First-principles data

amorphous InGaZnO4, Zn atom (neighbours O at 1.90, 1.96 and 1.99 Å; H at 1.63 Å; nearest metal Ga at 2.95 Å; 1.63 Å from the defect) at an O vacancy holding one H (charge +1; as H on metal; the missing O was bonded to 3 In and 1 Zn; nearest metals Zn at 1.8 Å, In at 2.2 Å, In at 2.3 Å, In at 2.5 Å and Zn at 3.0 Å) by r2SCAN ΔSCF (remark: not checked against measurements; a learned potential made the glass; without the cell's charged background, about 0.2 eV higher per unit of positive charge) → Zn 2p core-level shift (CLS) from the mean Zn binding energy in the pristine film 0.59 eV